{"compound": "wurtzite ZnO with 25% Na and 25% In on the cation sublattice", "system": "unstressed, one Zn24Na12In12O48 SQS, uniform polarity inversion across the flat-layer hexagonal state", "method": "r²SCAN+rVV10", "remark": "the band's highest image may be no saddle", "cell volume per cation at the saddle point [Å^3]": 25.21, "c/a (TS)": 1.252, "calculated E_gap (at the transition state) [eV]": 0.44}
{"compound": "HfO2:(La,V) in the polar Pca2₁ phase, on 6.25% and 6.25% of cation sites respectively", "system": "no applied stress, one quasirandom Hf28La2V2O64 supercell, lowest-energy route found for polarity inversion of 32 f.u., path unconstrained", "method": "r²SCAN+rVV10", "cell volume per cation at the saddle point [Å^3]": 34.16, "calculated E_gap (at the transition state) [eV]": 2.40}